First-principles data

Within r2SCAN meta-GGA, Ca2IrPt3Ga4 intermetallic (P-4m2, no. 115) is found to have an absolute value of eQV_zz/h at the iridium nucleus of 328 MHz and a position of the highest-frequency peak in the iridium NQR spectrum of 164 MHz.
Ca2Au2Bi intermetallic (Cmmm, no. 65) was studied in r2SCAN+rVV10, where its absolute value of eQV_zz/h at the gold nucleus equals 373 MHz and its position of the highest-frequency peak in the gold NQR spectrum equals 189 MHz.
Within r2SCAN+rVV10, BiHgO2Br (P21/m, no. 11) is found to have an absolute value of eQV_zz/h at the mercury nucleus of 202 MHz and a position of the highest-frequency peak in the mercury NQR spectrum of 102 MHz.
Within r2SCAN meta-GGA, Zr2AuGe2 (zirconium gold germanide) (P4/mbm, no. 127) is found to have an absolute value of eQV_zz/h at the gold nucleus of 110 MHz and a position of the highest-frequency peak in the gold NQR spectrum of 54.8 MHz.